Compound	Space group	System	Theory	Remark	Result
Be-doped m-Hf0.5Zr0.5O2 (P21/c), 9.38 cat% Be, with 4.69% compensating O vacancies	-	cell and ions relaxed to zero stress, single Zr15Hf14Be3O61 SQS cell	GGA-PBEsol	not checked against measurements	shortest cell edge in the pseudocubic setting 5.121 Å; length of the middle pseudocubic axis 5.159 Å; pseudocubic long-axis length 5.295 Å
cubic SiC (3C, F-43m) with 6.25% of the carbon atoms replaced by bismuth (3.0×10²¹ cm⁻³)	-	neutral dopants in a periodic supercell, undoped r2SCAN lattice parameters	r²SCAN	not checked against measurements	difference in Fermi level depth in the conduction band (with SOC minus without, undoped host, rigid bands, equal electron count) 0.000 eV
zinc blende AlP	No. 216	hydrogen at an interstitial site, +1 charge state, 1 × 10²⁰ defects per cm³, excluding phonon scattering by free carriers	r2SCAN + T-matrix and Boltzmann transport	this method missed its lab check on dopants that give free carriers; the defect's scattering is probably a little low; rough, as an atom is too loosely held to be harmonic	average inverse relaxation time for phonon-defect scattering at 1 THz 13 ns⁻¹; average inverse relaxation time for phonon-defect scattering at 1.5 THz 590 ns⁻¹; average inverse relaxation time for phonon-defect scattering at 2 THz 160 ns⁻¹; average inverse relaxation time for phonon-defect scattering at 3 THz 47 ns⁻¹; average inverse relaxation time for phonon-defect scattering at 4 THz 73 ns⁻¹; average inverse relaxation time for phonon-defect scattering at 6 THz 65 ns⁻¹
non-crystalline InGaZnO4	-	Zn atom (bonded to 5 O; 3.85 Å from the defect) at interstitial H (charge -1; as H on metal; nearest metals Zn at 1.8 Å, In at 2.0 Å, Ga at 2.8 Å, Ga at 3.1 Å and In at 3.2 Å)	r²SCAN	not checked against measurements; a learned potential made the glass; usually not the lowest form at this charge; without the cell's charged background, about 0.2 eV higher per unit of positive charge; with the core hole its sign may differ	initial-state Zn 1s core-level binding energy shift relative to the Zn average in the defect-free film 0.01 eV; initial-state zinc 1s core-electron binding energy minus that of the same atom without the defect 0.17 eV
surface reaction CH3C(O)CCHC(CCH)CH(CH)CH2(ads) + O(ads) → CH3C(O)CCHC(CCH)CH(C)CH2(ads) + OH(ads) on Ru(10-15)	-	-	optB88-vdW//rev-vdW-DF2	not checked against measurements	ΔE_r (each adsorbed species calculated separately) 0.29 eV
clean W(100)	-	one impact of a neutral 8 eV He atom, incident along the normal, on a line that passes 0.19 Å from W 1.5 Å below the top and 0.21 Å from W 4.7 Å below the top, slab at 0 K, depths below the host's highest atom, negative above it	r2SCAN molecular dynamics	one trajectory, not a mean	depth of the impinging particle after 0.7 fs of simulation time -2.82 Å; depth of the impinging particle after 4 fs of simulation time -2.17 Å; depth of the impinging particle after 7.4 fs of simulation time -1.52 Å; depth of the impinging particle after 11.1 fs of simulation time -0.88 Å; depth of the impinging particle after 15.3 fs of simulation time -0.24 Å; depth of the impinging particle after 20.1 fs of simulation time 0.22 Å
gas-phase reaction SnCl3(OEt) → SnHCl3 + MeCHO	-	-	r2SCAN-D4//PBE0-D3(BJ)	not checked against measurements	ΔH‡_298K for a single step 186.9 kJ mol⁻¹
H atom transfer from adsorbed (CH3)3CNH to the Si-terminated Mo3Si(110) surface, leaving (CH3)3CN*	-	-	rev-vdW-DF2	-	N-H bond length in the transition state (breaking bond) 1.39 Å; magnitude of the TS imaginary frequency with the slab atoms held fixed 1274 cm^-1; net adsorbate charge at the transition state from Bader analysis -1.05 e; ZPE correction to the forward barrier -0.20 eV
α-quartz SiO2	-	magnesium dopant on a silicon site, spin-polarized, total moment 1 μB at charge state -1 and 0 μB at charge state -2	r²SCAN	such values missed their lab check	emission linewidth at 0 K for electron capture by the -1 charge state 0.56 eV; emission bandwidth at 0 K for hole capture by a center of charge -2 0.53 eV
rhombohedral YOF	No. 166	boron at an interstitial site	DD-RSH-CAM	-	B–O nearest-neighbour bond length for charge +3 1.35 Å; B–O nearest-neighbour bond length for charge +1 1.40 Å; B–O nearest-neighbour bond length for charge 0 1.49 Å; B–O nearest-neighbour bond length for charge -1 1.32 Å; B–O nearest-neighbour bond length for charge -2 1.41 Å; B–O nearest-neighbour bond length for charge -3 1.48 Å
aqueous-phase reaction of OH⁻ with Si(OH)3-SiH3 (Si cluster model) that breaks the Si-Si bond	-	1 M etchant, 6 more waters treated explicitly, associative channel, distinct from the lowest-lying path found	ωB97M-V/SMD//B3LYP-D4	this method missed its lab check	maximum Gibbs energy rise from the reactants or any minimum to a later transition state at 25 °C 55.3 kJ mol⁻¹
non-crystalline Ga2O3	-	O atom (neighbours Ga at 1.85 Å (which has 3 O), Ga at 1.87 Å (5 O), Ga at 1.95 Å (5 O); 3.43 Å from the defect) at an O vacancy holding one H (charge 0; as H on metal; the missing O was bonded to 3 Ga; nearest metals Ga at 1.8 Å, Ga at 2.2 Å, Ga at 2.2 Å, Ga at 3.0 Å and Ga at 3.2 Å)	HSE06 on r2SCAN geometries	a learned potential made the glass; this form is never the stable one in HSE06	local s spin magnetization inside the PAW sphere 0.005 electrons; n_p↑ − n_p↓ within the atomic PAW sphere 0.034 electrons
V_O centre in the near-interface region of the SiO2/4H-SiC(1-100) system	-	within a-SiO2, 5.5 Å beyond interface 2, first shell of 2 Si	HSE	one site in one model; one charge is only metastable; this method missed its lab check; includes rebonding	ΔQ (+1/0) 9.1 amu^½ Å
amorphous In-Ga-Zn oxide (In:Ga:Zn = 1:1:4)	-	O atom (bonded to 1 Ga and 3 Zn; 3.17 Å from the defect) at an O vacancy (charge 0; the missing O was bonded to 1 Ga and 2 Zn; nearest metals Ga at 1.5 Å, Zn at 1.7 Å, Zn at 1.7 Å, Zn at 3.4 Å and Zn at 3.4 Å)	HSE06 on r2SCAN geometries	such values missed their lab check; a learned potential made the glass	C_Q (e²qQ/h) of ¹⁷O 2.27 MHz
an O vacancy with added N near the interface of amorphous SiO2 on amorphous InGaZnO4 (model 2)	-	6.6 Å into the amorphous InGaZnO4 from interface 1	TASK	one site in one model; a metastable level in HSE06; the glass itself may hold the carrier; the same calculation in HSE06 missed its lab check	ε(0/-1) − E_VBM, a-InGaZnO4 0.40 eV
Al(110) slab, initially bare, with F surface coverage of 26.7 atoms per square nanometre	-	reaction F(g) → F(surface), in-plane supercell area: 0.90 nm2	rev-vdW-DF2//r2SCAN+rVV10	r2SCAN+rVV10 missed its lab check; a rebuilt layer, which a real surface needn't reach	average reaction energy from zero to this coverage -5.87 eV